Simulation summary

Compound, Symmetry, Theory, Result
Ir2 Si3 Y3, "Cmcm, no. 63", r2SCAN, N(E_F) including spin-orbit coupling 0.44 per eV per atom; cohesive energy with SOC 5.94 eV/atom
Fe1 O4 Yb1, "I41/amd, no. 141", r2SCAN+U, N(E_F) including spin-orbit coupling 1.00 per eV per atom
Ni1 Pt1 Ta1 Zn1, "F-43m, no. 216", r2SCAN, N(E_F) including spin-orbit coupling 0.74 per eV per atom; cohesive energy with SOC 5.08 eV/atom
Au2 Cu1 Sc3 Zn3, "P-62m, no. 189", r2SCAN, N(E_F) including spin-orbit coupling 0.55 per eV per atom
AuSn5P4, I4/mmm, r2SCAN, N(E_F) including spin-orbit coupling 0.40 per eV per atom
Sr2SnTeSe5, Cmc21, r2SCAN+rVV10, N(E_F) including spin-orbit coupling 0.11 per eV per atom
Sn4 Sr1, "Imma, no. 74", r2SCAN, N(E_F) including spin-orbit coupling 0.44 per eV per atom
Cu1 Fe1 Ir2, "R-3m, no. 166", r2SCAN, N(E_F) including spin-orbit coupling 0.79 per eV per atom; cohesive energy with SOC 5.36 eV/atom
As1 Sc2 Sn1, "Cmcm, no. 63", r2SCAN, N(E_F) including spin-orbit coupling 0.37 per eV per atom
Ir2 Mg1 Sc1, "P4/mmm, no. 123", r2SCAN, N(E_F) including spin-orbit coupling 0.33 per eV per atom; cohesive energy with SOC 5.36 eV/atom
Au6 In1 Zr1, "C2/m, no. 12", r2SCAN, N(E_F) including spin-orbit coupling 0.23 per eV per atom
Pt1 Sc2 Si3, "Fmmm, no. 69", r2SCAN, N(E_F) including spin-orbit coupling 0.47 per eV per atom; cohesive energy with SOC 5.43 eV/atom